{"compound": "cubic Ca2Sn", "space_group": "Fm-3m", "method": "r2SCAN+D3(BJ)", "calculated direct band gap [eV]": 0.990, "measured": "Ca2Sn (PbCl2 type, Pnma): band gap 0.9 eV"}
{"compound": "Pb2Zn3S2Te3", "space_group": "R3m", "method": "HSE06 hybrid DFT", "calculated direct band gap [eV]": 1.138, "hole effective mass (harmonic mean over directions) [m_e]": 0.345}
{"compound": "Sn3SiO8", "space_group": "Cmmm", "system": "on the lattice of Sn3GeO8", "method": "HSE06 hybrid DFT", "calculated direct band gap [eV]": 2.745}
{"compound": "GaGe2Sb", "space_group": "I-42d", "system": "at 3 GPa", "method": "HSE06 hybrid DFT", "calculated direct band gap [eV]": 0.620}
{"compound": "Cs2CdZnF6", "space_group": "Fm-3m", "method": "evGW0@r2SCAN", "calculated direct band gap [eV]": 7.280}
{"compound": "ZrTi2Se6", "space_group": "P-3m1", "method": "HSE12s", "remark": "doubtful", "calculated direct band gap [eV]": 0.869}
{"compound": "SnTi2Se6", "space_group": "C2/m", "method": "r2SCAN+rVV10", "remark": "doubtful: the gap is so narrow that the bands may be crossed or inverted", "calculated direct band gap [eV]": 0.348}
{"compound": "Sc3In2AlN6", "space_group": "P-3m1", "method": "HSE06 hybrid DFT", "calculated direct band gap [eV]": 3.521}